Computed values

Task: estimate the DFT-PBEsol result for rock-salt NbC [#225].
Answer: E_form -0.6 eV per atom
As measured, it has a formation enthalpy of -33.2 kcal/mol, or -0.72 eV/atom (298 K).

Q: What does rSCAN give for Hf₂Si [#140] (remark: doubtful: it includes the strain energy of another functional's geometry)?
A: The E_form is -0.8 eV per atom.
When Hf2Si (I4/mcm) is measured, the formation enthalpy is -190 kJ/mol (298 K).